cubic mercury(II) telluride (HgTe) in F-43m, [110], [001] shear strain component = +1.5%; MACE-MPA-0 (machine-learned potential); E_strain 0.545 meV per atom; shear stress component 0.315 GPa
hexagonal CuMgO2 in P-6m2, (0001) plane strained biaxially by +2%; PBEsol+U (remark: doubtful); E_strain 6.465 meV per atom